We ran r²SCAN on LaCuPb in No. 194 and found that its mean Bader atomic volume of lanthanum is 24.1 Å^3, its mean Bader atomic volume of copper is 19.7 Å^3 and its mean Bader atomic volume of lead is 33.8 Å^3.

We ran r²SCAN on NaHCl₂ in No. 166 and found that its mean Bader atomic volume of sodium is 9.5 Å^3, its mean Bader atomic volume of hydrogen is 2.8 Å^3 and its mean Bader atomic volume of chlorine is 36.1 Å^3.